At the r2SCAN+rVV10 level, initially bare GaN(10-10), after replacing 3.0 N per nm² by 3 Cl each (0.99 nm² cell) (remark: a rebuilt layer, which a real surface needn't reach) shows a broken back-bond count per simulation cell of 2.
At the ωB97M-V/C-PCM//B3LYP-D4 level, H3PO4-mediated Ga–As bond scission in the GaAs model cluster Ga(OH)2(H2O)-AsH2 in water (6 additional explicit waters, etchant concentration 1 mol/L, via initial coordination of the entering group to the metal) (remark: this method missed its lab check; includes the metal's uptake of water; the metal may hold too few waters) shows a reactant-complex free energy at 25 °C, referenced to the free reactants of -31.7 kJ/mol, a G(TS1) − G(separated reactants) for Ga–O formation at 25 °C of -16.4 kJ/mol, a ΔG(INT1) at 25 °C relative to separated reactants (scissile bond intact, incoming non-water ligand coordinated to the metal) of -62.7 kJ/mol, a Gibbs free energy of the second transition state (H transfer) relative to the separated reactants at 25 °C of 31.6 kJ/mol and a Gibbs free energy of the second intermediate (bond intact, new non-water ligand on the metal) relative to the separated reactants at 25 °C of -0.9 kJ/mol.
At the r²SCAN level, substitutional Pd on the Al site (Pd_Al) in α-alumina (spin state with total moment 1 μB for defect charge 0 and 2 μB for defect charge -1) (remark: this method missed its lab check) shows an E(0/-) - E_VBM of 2.98 eV and an E_CBM - E(0/-) of 4.17 eV.
At the optB88-vdW//rev-vdW-DF2 level, Rh(PF3)4 adsorbed on the Al/Rh-terminated RhAl(110) surface (remark: the same calculation in rev-vdW-DF2 missed its lab check) shows a formation energy relative to Rh(s), HF(g), PH3(g) and H2(g) of -9.60 eV.
According to ωB97M-V//r2SCAN+rVV10, the reaction O-H* + AlMe3 → O-AlMe2* + CH4 (AlMe3 = trimethylaluminium) on a-SiO2 slab with 4.1 surface OH per nm² (cell footprint 1.45 nm²) (remark: not checked against measurements; one patch of a glass that a learned potential made; the slab has a lower form) has an energy of the adsorbed products relative to the separated reactants of -2.61 eV, a ΔE, separated reactants → separated products of -2.39 eV and a byproduct desorption energy, E_des of 0.22 eV.
At the LAK on r2SCAN geometries level, an O atom (bonded to 2 In and 2 Zn; 3.29 Å from the defect) at interstitial H (charge -1; as a hydroxyl; nearest metals Zn at 2.4 Å, Zn at 2.5 Å, In at 2.7 Å, Zn at 2.9 Å and Zn at 3.3 Å) in amorphous In-Ga-Zn-O (In:Ga:Zn = 5:1:6) (remark: such values missed their lab check; a learned potential made the glass; it may ionize in a larger cell; metals trap two of the electrons, and in HSE06 such forms are almost never as stable as charge +1) shows an oxygen-17 quadrupolar coupling C_Q of 1.94 MHz.
At the DFT-LDA level, Ti-doped polar orthorhombic Hf0.5Zr0.5O2 (Pca2₁) with Ti on 9.38% of cation sites (fully relaxed Zr15Hf14Ti3O64 supercell, one special quasi-random structure) (remark: not checked against measurements) shows a cell length a of 5.184 Å, a lattice constant b of 4.965 Å and a lattice constant c of 4.993 Å.
At the RPBE level, the C11b-phase MoSi2 bicrystal boundary of symmetric tilt type, with grain boundary plane (102) and rotation axis [010] (remark: not checked against measurements; a lower structure may exist) shows a γGB of 1.848 J/m^2.